{"compound": "transition state for Cl diffusion into Si-terminated NiSi₂(111)", "system": "chlorine coverage 2.0 nm⁻², connecting the most favorable sites on the surface and at most 2.58 Å beneath it", "method": "rev-vdW-DF2", "remark": "rough, as the saddle is mainly a motion of other atoms; the saddle leads to a state with a displaced host atom", "lower of the two Cl vibrational frequencies perpendicular to the path (host atoms fixed) [1/cm]": 223, "Cl local vibrational mode (LVM) frequency, higher of two normal to the migration path, host frozen [1/cm]": 337}